r²SCAN run on Co2Ni6Cu2H5 (space group P-3m1) finished: shear modulus = 69 GPa, Young's modulus = 185 GPa